Computed values

## Ba₂In₆Cd in #164
DFT (PBEsol) results
density: 6.984 g/cm³
mean distance to the nearest neighbour: 3.123 Å
lattice constant a: 6.653 Å
lattice constant c: 6.673 Å
mean distance from the Ba site to its 18 nearest neighbours: 3.829 Å

## Rb₃KIn₄As₄H₄ in #160
HSE06 hybrid DFT results
density: 4.166 g/cm³
mean distance to the nearest neighbour: 2.280 Å
lattice constant a: 8.635 Å
lattice constant c: 19.60 Å
mean distance from the As site to its 3 nearest neighbours: 2.660 Å

## Sc₂Pd₃Ag in #99
r2SCAN meta-GGA results
density: 8.270 g/cm³
mean distance to the nearest neighbour: 2.786 Å
lattice constant a: 3.416 Å
lattice constant c: 8.896 Å
mean distance from the Sc site to its 10 nearest neighbours: 2.856 Å

## Ta₄VW in #51
r2SCAN meta-GGA results
density: 15.67 g/cm³
mean distance to the nearest neighbour: 2.764 Å
lattice constant a: 6.463 Å
lattice constant b: 3.229 Å
lattice constant c: 9.736 Å